Computed values

| Crystal | Space group | System | Theory | Remark | Result |
|---|---|---|---|---|---|
| Ir2NiGe2Si | P3m1 | - | DFT-PBE | - | D(E) averaged from about 0.2 eV below to about 0.2 eV above E$_F$ 0.548 states/eV per atom |
| CaP$_2$Pt$_2$ | I4/mmm, tetragonal | - | DFT (LDA) | - | D(E) averaged from about 0.2 eV below to about 0.2 eV above E$_F$ 0.353 states/eV per atom |
| SSbTh | P4/nmm, tetragonal | - | r2SCAN+SOC | - | D(E) averaged from about 0.2 eV below to about 0.2 eV above E$_F$ 0.400 states/eV per atom |
| AsCaFe$_2$P | P3m1, trigonal | P = 4 GPa | DFT-PBEsol | - | D(E) averaged from about 0.2 eV below to about 0.2 eV above E$_F$ 0.865 states/eV per atom; largest local magnetic moment (spin contribution) 1.482 μB |
| CoFePt | C2/m, monoclinic | ε$_{biax}$ = +3% in the (100) plane | DFT-PBEsol | - | D(E) averaged from about 0.2 eV below to about 0.2 eV above E$_F$ 0.967 states/eV per atom; spin polarization near the Fermi level -65.46 %; largest local magnetic moment (spin contribution) 2.788 μB; average in-plane stress (tensile positive) 10.64 GPa |
| PtSTe | P63mc | - | DFT (r2SCAN) | - | D(E) averaged from about 0.2 eV below to about 0.2 eV above E$_F$ 0.499 states/eV per atom |
| β-brass (CuZn) | - | P = 2.5 GPa | revPBE+D3(BJ) | - | D(E) averaged from about 0.2 eV below to about 0.2 eV above E$_F$ 0.248 states/eV per atom; average v$_F$ 13.49 10⁵ m/s; unscreened plasma energy averaged over polarisation directions 9.662 eV; mean ρ$_0$ × λ over crystal directions 7.169 10⁻¹⁶ Ω m² |
| Ir2Au2Ga3Si3 | Pm | on the lattice of Ir2Au2Ga3Al3 | revPBE | - | D(E) averaged from about 0.2 eV below to about 0.2 eV above E$_F$ 0.333 states/eV per atom |
| PbSn | R$\bar{3}$m, rhombohedral | ε$_{biax}$ = +1.5% in the (10$\bar{1}$0) plane | DFT (LDA) | - | D(E) averaged from about 0.2 eV below to about 0.2 eV above E$_F$ 0.490 states/eV per atom; average v$_F$ 14.18 10⁵ m/s; average in-plane stress (tensile positive) -0.136 GPa |
| O$_6$RuSr$_2$Zr | I4/m, tetragonal | +3.6% uniaxial deformation along [100] | rev-vdW-DF2 | - | D(E) averaged from about 0.2 eV below to about 0.2 eV above E$_F$ 0.272 states/eV per atom; spin polarization near the Fermi level -91.80 %; largest local magnetic moment (spin contribution) 1.409 μB |
| GeS$_2$Se$_2$Ti | - | ultrathin sheet, lattice fixed to that of SnGeS$_2$Se$_2$ | DFT-PBE | doubtful | D(E) averaged from about 0.2 eV below to about 0.2 eV above E$_F$ 0.307 states/eV per atom |
| MoN$_2$Ta | Imm2, orthorhombic | - | optB88-vdW | - | D(E) averaged from about 0.2 eV below to about 0.2 eV above E$_F$ 0.362 states/eV per atom; average v$_F$ 4.799 10⁵ m/s |
| W2MoSi6 | C2/m | -1% biaxial strain in the (010) plane | DFT-PBEsol | - | D(E) averaged from about 0.2 eV below to about 0.2 eV above E$_F$ 0.083 states/eV per atom; strain energy 4.610 meV per atom; average in-plane stress (tensile positive) -5.508 GPa |
| Cd3PBi | Cmme | at 0.5 GPa | DFT-PBE | doubtful | D(E) averaged from about 0.2 eV below to about 0.2 eV above E$_F$ 0.320 states/eV per atom |
| Hf3AlC | Pm-3m | - | DFT-PBEsol | - | D(E) averaged from about 0.2 eV below to about 0.2 eV above E$_F$ 0.481 states/eV per atom; G$_{Hill}$ 82.17 GPa; polycrystalline Young's modulus (Hill) 210.4 GPa; C$_{11}$ 315.0 GPa; C$_{12}$ 81.54 GPa; C$_{44}$ 64.76 GPa |
| TiCoAl2 | I4/mmm | - | DFT-PBEsol | - | D(E) averaged from about 0.2 eV below to about 0.2 eV above E$_F$ 0.821 states/eV per atom; average v$_F$ 1.953 10⁵ m/s; spin polarization near the Fermi level 65.42 %; largest local magnetic moment (spin contribution) 0.670 μB |
| AgCo$_2$Ni | P4/mmm, tetragonal | - | rSCAN | - | D(E) averaged from about 0.2 eV below to about 0.2 eV above E$_F$ 0.999 states/eV per atom; spin polarization near the Fermi level -75.07 %; largest local magnetic moment (spin contribution) 2.006 μB |
| BiBr$_3$CuRb$_4$ | P$\bar{6}$m2, hexagonal | - | DFT-PBEsol | - | D(E) averaged from about 0.2 eV below to about 0.2 eV above E$_F$ 0.312 states/eV per atom |
| VRuSi | F-43m | - | SCAN | - | D(E) averaged from about 0.2 eV below to about 0.2 eV above E$_F$ 1.380 states/eV per atom; average v$_F$ 2.471 10⁵ m/s |
| AuBBrN | P3m1, trigonal | lattice fixed to that of AuBNCl | vdW-DF-cx | doubtful | D(E) averaged from about 0.2 eV below to about 0.2 eV above E$_F$ 0.254 states/eV per atom |
| ordered Hf$_{0.5}$Ti$_{0.5}$N | P4/mmm, tetragonal | - | DFT-PBE | - | D(E) averaged from about 0.2 eV below to about 0.2 eV above E$_F$ 0.395 states/eV per atom; average v$_F$ 7.619 10⁵ m/s |
| Ca$_2$GaSi | Amm2, orthorhombic | - | rev-vdW-DF2 | - | D(E) averaged from about 0.2 eV below to about 0.2 eV above E$_F$ 0.316 states/eV per atom; average v$_F$ 4.209 10⁵ m/s |
| W4MoN5 | Cm | at 4 GPa | LAK | - | D(E) averaged from about 0.2 eV below to about 0.2 eV above E$_F$ 0.497 states/eV per atom |
| CaO$_6$SrTa$_2$ | Imm2, orthorhombic | - | DFT-PBE | - | D(E) averaged from about 0.2 eV below to about 0.2 eV above E$_F$ 0.273 states/eV per atom |